The (001) face of B33 NiZr (10.0 Å thick film) was studied in EAM (force field), where its specific surface energy equals 2.03 J/m^2. The (0001) face of trigonal Ru9Nb2Ta in #164 (20.0 Å thick film) was studied in DFT-PBEsol, where its vacuum work function equals 4.79 eV. YSc2InN4 in I4/mmm was studied in DFT-PBEsol, where its lowest optical phonon frequency at Γ (imaginary shown as negative) equals 115.9 1/cm. Within PBE+D3(BJ), a two-dimensional structure of trigonal VSe2 (vanadium diselenide) in #164 (layer count 3) (remark: not the ground state) is found to have a cleavage energy of 0.61 J/m^2. Within DFT (LDA), the (100) surface of TiSi in Cmmm (5.5 Å film) is found to have a vacuum work function of 4.18 eV. Within r²SCAN+rVV10, a neutral C vacancy (site 1 of 2) in graphite (C) in P63/mmc (48-atom cell) (remark: doubtful: the moment doesn't fit the electron count, so bands are partly filled on this k-mesh) is found to have a total spin magnetic moment of the cell of 0.521 μB and a maximum spin magnetic moment on a single atom of 0.103 μB. Within r²SCAN+D3(BJ), the (001) face of rock-salt barium selenide in #225 (10.0 Å thick film) is found to have an EA of 2.06 eV. As measured, BaSe (cubic, Fm-3m) has an electron affinity of 0.95 eV (298 K). Within PET-OMat-S (machine-learned potential), a neutral Cl vacancy (12-fold site) in orthorhombic barium chloride in #62 (in the barium-rich limit, using a cell of 24 atoms) is found to have a formation enthalpy of 0.29 eV. The (010) face of rhombohedral ordered PbS0.2Se0.4Te0.4 in #160 (8.8 Å thick film) was studied in DFT (LDA), where its EA equals 4.06 eV. Within DFT-PBE, the (110) face of tetragonal NbP (niobium phosphide) in #109 (8.2 Å thick film) is found to have an EA of 3.91 eV. Within AM05, a neutral Ta vacancy in HfTaNbN3 in P21/m (24-atom cell, from the pure elements) (remark: doubtful: it includes the strain energy of another functional's geometry) is found to have a formation enthalpy of 0.64 eV. Within DFT-PBE, trigonal ordered W0.5Mo0.5Se1.5Te0.5 in #156 is found to have a computed widest DOS gap near the Fermi level EF of 0.306 eV and a computed E_LUMO − E_HOMO of 0.306 eV. The (010) face of monoclinic Cd4PbS5 in #12 (7.8 Å thick film) was studied in WC, where its specific surface energy equals 0.67 J/m^2. Within DFT-PBE, a neutral Nb vacancy in cubic NbC (niobium carbide) in #216 (32-atom supercell) is found to have an average displacement of first-nearest-neighbor atoms away from the defect site of 0.186 Å and a maximum host-atom displacement of 0.186 Å. Within DFT-PBE, the (11-20) face of wurtzite cadmium selenide in #186 (8.6 Å thick film) (remark: doubtful: it includes the strain energy of another functional's geometry) is found to have a specific surface energy of 0.23 J/m^2. Within DFT (LDA), a neutral La-on-Y antisite in trigonal LaYO3 (lanthanum yttrium oxide) in #156 (30-atom supercell) is found to have an average displacement of first-nearest-neighbor atoms away from the defect site of 0.075 Å and a maximum host-atom displacement of 0.087 Å. Within DFT (LDA), the (111) face of L12 scandium trialuminide (14.1 Å thick film) (remark: doubtful: it includes the strain energy of another functional's geometry) is found to have a specific surface energy of 1.44 J/m^2. Within PET-OMat-S (machine-learned potential), rhombohedral Pb3BiK2 in #166 is found to have an aggregate shear-wave velocity VS of 1.103 km s⁻¹ and a Debye temperature ΘD from the average sound velocity of 111.0 K. The (11-20) face of trigonal GaCuSSe in #156 (5.9 Å thick film) was studied in DFT-PBE, where its average nearest-neighbor distance ⟨dNN⟩ equals 2.326 Å, its film thickness measured between the outermost atomic centers equals 4.636 Å and its minimum nearest-neighbour distance equals 2.261 Å. Within SevenNet-l3i5 (machine-learned potential), orthorhombic ordered HfSi0.5Ge0.5O4 in #71 is found to have a V/N of 10.8 A^3/atom. The (110) face of zinc-blende gallium phosphide (9.6 Å thick film) was studied in DFT-PBEsol, where its specific surface energy equals 0.89 J/m^2. In experiments on it, the surface energy is 1.9 J/m² (zinc-blende, (110) face). monoclinic ordered Ba0.5Sr0.5TiO3 in #8 was studied in DFT-PBE, where its V/N equals 12.9 A^3/atom. YAlSc4In2N8 in C2/m was studied in PET-MAD-S 1.6 (machine-learned potential), where its E_f equals -1.44 eV/atom. zinc-blende AlP in F-43m was studied in DFT-r2SCAN, where its V/N equals 20.5 A^3/atom. The (11-20) face of rhombohedral ordered Ge0.25Si0.75 in #160 (9.7-Å-thick slab passivated with hydrogen) was studied in PW91, where its EA equals 3.64 eV. Within HSE06@PBE, the (11-20) face of wurtzite aluminum antimonide (4.4 Å thick film) is found to have an EA of 3.52 eV. In experiments on AlSb (zincblende, F-43m), the electron affinity is 3.64 eV (300 K). Within PBE+D3(BJ), monoclinic ordered Hf0.5Zr0.5S3 in #6 is found to have a mean interlayer d-spacing of 8.816 Å. Within DFT-PBEsol, Sb substituting for Si (next to 1 Co and 3 Ni) in Co2NiSi6 in P-3m1 (1 in 24) is found to have a substitution energy of 1.85 eV. The (11-20) surface of ZrWN2 in P-6m2 (3.6 Å film) was studied in DFT-r2SCAN, where its electronic density of states near the Fermi level (within about 0.2 eV) equals 0.457 states/eV per atom. Within DFT-PBEsol, a neutral Si vacancy (site 5 of 7) in monoclinic ordered Ge0.125Si0.875 in #6 (in the germanium-rich limit, using a cell of 32 atoms) is found to have a formation enthalpy of 3.43 eV. Within DFT-r2SCAN, the (0001) surface of h-MgO in P63/mmc (10.6 Å film) is found to have an ionization potential (IP) of 5.81 eV. Experiment gives MgO (Fm-3m) an ionisation energy of 9.1 eV (UPS). Within PET-MAD-S 1.6 (machine-learned potential), a neutral N interstitial in fluorite-type cobalt disilicide (48-atom supercell, elemental reference states) is found to have a formation enthalpy of 2.09 eV.